Calculated properties

CaCuP2O7 [P21/c], (001) surface, ending in O over Ca, from the bulk band edges by HSE06 -> VBM depth below vacuum 8.31 eV
(001)-oriented Ba2Mg2P3 surface [C2/m, monoclinic], P termination above Mg and Ba, from the bulk band edges by r2SCAN+rVV10 -> VBM depth below vacuum 4.53 eV
(100)-oriented AuRbSe surface [Cmcm, orthorhombic], AuRbSe termination above AuRbSe, from the bulk band edges by r2SCAN+rVV10 -> VBM depth below vacuum 4.47 eV
(010)-oriented paracelsian-type Ga2O8Si2Sr surface, O (out of 3 O) termination above GaSiO2, 2 O (out of 3 O) and O, from the bulk band edges by r2SCAN -> VBM depth below vacuum 8.21 eV
Nd2Pt2O7 [Fd-3m], (331) surface, ending in 2 O over NdPt (out of NdPt3) and 2 O, from the bulk band edges by r2SCAN (remark: 4f levels left out) -> VBM depth below vacuum 5.21 eV
(001)-oriented CaGe4O9 surface [C2, monoclinic], O termination above GeO2 and Ge, from the bulk band edges by HSE06 -> VBM depth below vacuum 9.36 eV
(110)-oriented F2INaO2 surface [Cmcm, orthorhombic], half a plane of Na termination above F, from the bulk band edges by HSE06 -> VBM depth below vacuum 8.00 eV
RbAu [Pm-3m], (211) surface, ending in RbAu over RbAu, from the bulk band edges by HSE06 -> VBM depth below vacuum 2.95 eV
(010)-oriented ClO3SeSm surface [Pnma, orthorhombic], O termination above SmSeOCl, from the bulk band edges by HSE06 (remark: 4f levels left out) -> VBM depth below vacuum 8.30 eV
MgCdSe2 [R3m], (11-20) surface, ending in MgCdSe2 over MgCdSe2, from the bulk band edges by HSE06 -> VBM depth below vacuum 6.42 eV
(010)-oriented Nb2O7Sn2 surface [C2/m, monoclinic], Sn termination above 2 O, from the bulk band edges by r2SCAN -> VBM depth below vacuum 5.30 eV
(11-1)-oriented MnNb3O6 surface [C2/m, monoclinic], 2 O termination above O, from the bulk band edges by r2SCAN -> VBM depth below vacuum 3.63 eV
(101)-oriented AsCuMg surface [P4/nmm, tetragonal], Mg termination above Cu, from the bulk band edges by HSE06 -> VBM depth below vacuum 2.94 eV
(011)-oriented α-B5CsO8 surface, B termination above O, from the bulk band edges by HSE06 -> VBM depth below vacuum 8.65 eV
(31-2)-oriented BiS2 surface [C2/m, monoclinic], S termination above S and S, from the bulk band edges by r2SCAN+rVV10 -> VBM depth below vacuum 5.27 eV
(111)-oriented Ba2Cd2Sb3 surface [C2/m, monoclinic], Ba termination above Cd, from the bulk band edges by HSE06 -> VBM depth below vacuum 3.13 eV
(0001)-oriented O12S3Sc2 surface [R-3c, rhombohedral], Sc termination above 3 O, from the bulk band edges by HSE06 -> VBM depth below vacuum 8.73 eV
(101)-oriented CH3NH3AsO2·H2O surface [P21, monoclinic], H (out of HN) termination above O, half a plane of H, 2 H, O, 2 H, HN and C, from the bulk band edges by HSE06 -> VBM depth below vacuum 5.19 eV
(0001)-oriented 2H-MoSe2 surface, Se termination above Mo, from the bulk band edges by HSE06 -> VBM depth below vacuum 5.37 eV
(01-120)-oriented Cd4MgTe5 surface [R3m, rhombohedral], Cd4MgTe5 termination above Cd4MgTe5, from the bulk band edges by HSE06 -> VBM depth below vacuum 5.82 eV
(001)-oriented Cu2MgS2Se2Si surface [Fmm2, orthorhombic], half a plane of Cu termination above 2 Se, from the bulk band edges by r2SCAN -> VBM depth below vacuum 4.99 eV
Sr3Te2S [P-3m1], (10-10) surface, ending in Sr (out of SrTe) over Te (out of SrTe) and SrS, from the bulk band edges by r2SCAN+rVV10 -> VBM depth below vacuum 2.94 eV
(0001)-oriented MgSb4Te7 surface [P-3m1, trigonal], Te termination above Sb, Te and Sb, from the bulk band edges by r2SCAN+rVV10 -> VBM depth below vacuum 4.64 eV
(110)-oriented delta-GeS2 surface, half a plane of S termination above GeS, from the bulk band edges by HSE06 -> VBM depth below vacuum 7.22 eV
RbBa2(N3)5 [P2/c], (210) surface, ending in 3 N over 2 N, 3 N and RbBa2N3, from the bulk band edges by r2SCAN -> VBM depth below vacuum 5.96 eV
B6As [R-3m], (01-12) surface, ending in 3 B over As, from the bulk band edges by HSE06 -> VBM depth below vacuum 6.45 eV
(010)-oriented Cs2In2O16Te6 surface [P-1, triclinic], Te termination above O, from the bulk band edges by r2SCAN -> VBM depth below vacuum 5.86 eV
(100)-oriented HfO8Sr6 surface [Fm-3m, cubic], O termination above Sr4O2, from the bulk band edges by r2SCAN -> VBM depth below vacuum 4.17 eV
(11-1)-oriented C20H12Cd3N14S6 surface [P-1, triclinic], S termination above S and HS, from the bulk band edges by r2SCAN+rVV10 -> VBM depth below vacuum 6.43 eV
(112)-oriented BiNiO3 surface [P-1, triclinic], O termination above O and 2 O, from the bulk band edges by HSE06 -> VBM depth below vacuum 6.79 eV
double perovskite Sr2AlTaO6 [Fm-3m], (100) surface, ending in Sr2O2 over AlTaO4, from the bulk band edges by HSE06 -> VBM depth below vacuum 4.83 eV
(11-20)-oriented AuCuGa2O4 surface [P-6m2, hexagonal], AuCuGa2O4 termination above AuCuGa2O4, from the bulk band edges by HSE06 -> VBM depth below vacuum 5.11 eV